Computed values

Within ωB97X-D3(BJ), gaseous SiMe(OH)3 (name: trihydroxy(methyl)silane) is found to have a Hirshfeld charge on the Si atom of 0.52 e, a Hirshfeld charge on the methyl ligand of -0.08 e, a least positive Hirshfeld charge on one hydroxo ligand of -0.15 e and a most positive Hirshfeld charge on one hydroxo ligand of -0.14 e.
Within ωB97M-V/SMD//B3LYP-D4 with no outer waters, aqueous [PtCl(H2O)3]⁺ (square planar, singlet) is found to have an intrinsic atomic orbital charge on Pt of 0.84 e, an intrinsic atomic orbital charge on the Cl ligand of -0.54 e, a mean intrinsic atomic orbital charge per water ligand of 0.23 e and an intrinsic atomic orbital charge on the most positive H of 0.458 e.
Within LC-ωPBE-D3(BJ)/SMD//B3LYP-D4 with no outer waters, the aqueous conversion of [In(C3H5NO2S)(H2O)4]⁺ (distorted octahedral, singlet, ligand bound by 1 amine N and 1 thiol S) to [In(C3H5NO2S)(H2O)3]⁺ (octahedral, singlet, ligand bound by 1 amine N, 1 carboxyl O and 1 thiol S) (balanced by liquid water; ligand, in any protonation state: L-cysteinate) (remark: not checked against measurements) is found to have a standard Gibbs energy change at 25 °C of -14.7 kJ/mol.
Within r²SCAN+rVV10, an isolated Co adatom on H-terminated Si(100)-(2×1) (one H per dimer atom) (remark: this method missed its lab check on barriers; a lower route may have been missed; it lies within the top layers, so is no ordinary adatom) is found to have a hopping diffusion barrier in the easiest direction of 1.735 eV.
An O atom (bonded to 1 H at 0.98 Å, 1 Ga at 1.86 Å and 1 In at 2.10 Å; bonded to the added H; 1.3 Å into the amorphous InGaZnO4 from the interface) at an O vacancy with added 2 H (charge +4; 0.8 Å into the amorphous SiO2 from the interface) in a stack of amorphous InGaZnO$_4$ with an amorphous SiO$_2$ overlayer was studied in HSE06 ΔSCF (remark: atoms' shifts narrowly missed their lab check; one small model of the interface; includes a wider rearrangement of the stack; the passivant doesn't stay bonded at the defect), where its core-level O 1s binding-energy shift (relative to the same atom without the defect) equals 2.81 eV.
Within DFT-r2SCAN, HfO$_2$ with the monoclinic P21/c structure, La acceptors on 12.5% of the cation sublattice, O-site vacancies (3.12%) providing charge compensation (film constrained in plane to the (001) net of the polar phase, biaxially strained by 0%, own lowest-energy orientation, alloy modeled by one Hf$_{28}$La$_4$O$_{62}$ SQS) (remark: not checked against measurements) is found to have a mean static permittivity (at fixed strain) of 18.9, a static permittivity normal to the film (at fixed strain, with its long axis along the film's normal and its twofold axis in the film's plane) of 16.7, a mean optical permittivity of 4.50, a lowest principal static permittivity (at fixed strain) of 16.4, a middle principal static permittivity (at fixed strain) of 19.8 and a highest principal static permittivity (at fixed strain) of 20.6.
Within RPBE//rev-vdW-DF2, loss of one H atom from adsorbed AlH$_3$F to the surface, forming AlH$_2$F* and H*, on Al-terminated RuAl(100) (remark: this method puts whole depositions too far uphill) is found to have a reaction energy (each species adsorbed separately) of 0.53 eV.
Within B2GP-PLYP-D3(BJ)//ωB97X-D3(BJ), the gas-phase dissociative ionization e⁻ + TaBr → Ta⁺ + Br + 2 e⁻ (remark: not checked against measurements; a ground state's spin is unsure; spin-contaminated; an atom's spin-orbit lowering may be too small) is found to have a thermochemical threshold energy at 0 K of 11.20 eV.
Within RPBE//rev-vdW-DF2, SiHN(CH$_3$)$_2$ adspecies on the Si termination of TaSi$_2$(10$\bar{1}$2) (remark: the same calculation in rev-vdW-DF2 missed its lab check) is found to have a formation energy (against CH4(g), NH3(g), SiH4(g) and H2(g)) of 1.69 eV.
Within LAK on r²SCAN geometries, an O atom (bonded to 2 In and 1 Zn; 3.85 Å from the defect) at an O vacancy (charge +2; the missing O was bonded to 3 In and 1 Ga; nearest metals In at 2.1 Å, Ga at 2.3 Å, In at 2.5 Å, In at 3.0 Å and Ga at 3.3 Å) in amorphous InGaZnO$_4$ (remark: such values missed their lab check; a learned potential made the glass; includes a lasting rearrangement of the glass) is found to have a quadrupole coupling C_Q of ¹⁷O of 4.89 MHz.
Within r²SCAN+rVV10, fluorinated bixbyite Y2O3(111), with 3.1 bridging F per nm² (remark: a thin slab's edges, which may be those of its other face) is found to have a valence band maximum relative to the vacuum level of -6.03 eV and a conduction band minimum relative to the vacuum level of -1.80 eV.
Within rev-vdW-DF2, CH3C(CH)OH adsorbed on Si-terminated NiSi2(111) (remark: this method missed its lab check) is found to have a formation energy (against CH4(g), H2O(g) and H2(g)) of 2.71 eV.